Computed values

Calculations on C10H8F2O2 [No. 1] with r²SCAN+rVV10 shifted to the HSE06 gap yield a refractive index at 589 nm (at 25° from c) of 1.62, a refractive index at 589 nm (along a) of 1.73 and a refractive index at 589 nm (at 38° from b) of 1.84.
With r²SCAN+rVV10 shifted to the HSE06 gap, we obtain for Nb3TeI7 [P63mc] a refractive index at 589 nm (across c) of 3.52 and a refractive index at 589 nm (along c) of 2.63.
With r²SCAN shifted to the HSE06 gap, we obtain for Ba4O5Pb [No. 79] a refractive index at 589 nm (across c) of 2.18 and a refractive index at 589 nm (along c) of 2.13.
With r²SCAN shifted to the HSE06 gap, we obtain for NaCuMgF6 [P312] a refractive index at 589 nm (across c) of 1.55 and a refractive index at 589 nm (along c) of 1.50.
Calculations on Np2ONS [P3m1] with r²SCAN shifted to the HSE06 gap yield a refractive index at 589 nm (across c) of 3.08 and a refractive index at 589 nm (along c) of 2.36.
With r²SCAN shifted to the HSE06 gap, we obtain for KNaS [Pnma] a refractive index at 589 nm (along a) of 1.91, a refractive index at 589 nm (along b) of 1.91 and a refractive index at 589 nm (along c) of 1.93.
Calculations on F6Hg3MoTe2 [No. 12] with r²SCAN+U+rVV10 shifted to the HSE06 gap yield a refractive index at 589 nm (at 32° from a) of 2.45, a refractive index at 589 nm (along b) of 2.68 and a refractive index at 589 nm (at 43° from c) of 2.76.
With r²SCAN+rVV10 shifted to the HSE06 gap, we obtain for C4H4Cl4O3 [No. 14] a refractive index at 589 nm (at 46° from c) of 1.58, a refractive index at 589 nm (along b) of 1.64 and a refractive index at 589 nm (at 18° from a) of 1.80.
With r²SCAN shifted to the HSE06 gap, we obtain for K3TlSc2O6 [C2/m] a refractive index at 589 nm (perpendicular to the ab plane) of 1.91, a refractive index at 589 nm (along b) of 2.06 and a refractive index at 589 nm (along a) of 2.06.
With r²SCAN shifted to the HSE06 gap, we obtain for Rb2NaPu3O12 [R-3m] a refractive index at 589 nm (across c) of 2.44 and a refractive index at 589 nm (along c) of 2.07.
Calculations on V4Rh5Sb5 [I-4] with r²SCAN shifted to the HSE06 gap yield a refractive index at 589 nm (across c) of 5.54 and a refractive index at 589 nm (along c) of 5.89.
Calculations on FeO4Ta [No. 30] with r²SCAN+U shifted to the HSE06 gap yield a refractive index at 589 nm (along a) of 2.36, a refractive index at 589 nm (along b) of 2.36 and a refractive index at 589 nm (along c) of 2.26.
Calculations on ordered Rb0.5Li0.5PO3 [No. 43] with r²SCAN shifted to the HSE06 gap yield a refractive index at 589 nm (along a) of 1.54, a refractive index at 589 nm (along b) of 1.54 and a refractive index at 589 nm (along c) of 1.53.
Calculations on Sr2CuInO3S [P4/nmm] with r²SCAN shifted to the HSE06 gap yield a refractive index at 589 nm (across c) of 2.32 and a refractive index at 589 nm (along c) of 2.26.
Calculations on C11H21AlO6 [P-1] with r²SCAN+rVV10 shifted to the HSE06 gap yield a refractive index at 589 nm (at 42° from c) of 1.52, a refractive index at 589 nm (at 37° from a) of 1.56 and a refractive index at 589 nm (at 37° from b) of 1.57.
With r²SCAN shifted to the HSE06 gap, we obtain for B12CeH12 [No. 159] a refractive index at 589 nm (across c) of 1.46 and a refractive index at 589 nm (along c) of 1.55.
With r²SCAN shifted to the HSE06 gap, we obtain for F8Li4Zr [No. 62] a refractive index at 589 nm (along a) of 1.49, a refractive index at 589 nm (along b) of 1.48 and a refractive index at 589 nm (along c) of 1.49.
Calculations on Ba2MgB2S6 [R-3m] with r²SCAN shifted to the HSE06 gap yield a refractive index at 589 nm (across c) of 2.44 and a refractive index at 589 nm (along c) of 2.04.
Calculations on Br7In4 [No. 166] with r²SCAN+rVV10 shifted to the HSE06 gap yield a refractive index at 589 nm (across c) of 2.17 and a refractive index at 589 nm (along c) of 2.33.
With r²SCAN shifted to the HSE06 gap + spin-orbit coupling, we obtain for BiAuTe2 [R-3m] a refractive index at 589 nm (across c) of 4.25 and a refractive index at 589 nm (along c) of 5.72.
With r²SCAN+rVV10 shifted to the HSE06 gap, we obtain for CeCs4Se8Y3 [No. 166] a refractive index at 589 nm (across c) of 2.18 and a refractive index at 589 nm (along c) of 2.12.
With r²SCAN+rVV10 shifted to the HSE06 gap, we obtain for Rb2B2P2S9 [Pmn21] a refractive index at 589 nm (along a) of 2.24, a refractive index at 589 nm (along b) of 2.19 and a refractive index at 589 nm (along c) of 2.19.
With r²SCAN+rVV10 shifted to the HSE06 gap, we obtain for YSb3S6 [P21/m] a refractive index at 589 nm (at 31° from a) of 3.22, a refractive index at 589 nm (along b) of 3.52 and a refractive index at 589 nm (at 40° from c) of 3.63.
Calculations on C28H36N2O4S2 [No. 2] with r²SCAN+rVV10 shifted to the HSE06 gap yield a refractive index at 589 nm (at 49° from a) of 1.60, a refractive index at 589 nm (at 50° from a) of 1.95 and a refractive index at 589 nm (at 26° from b) of 2.16.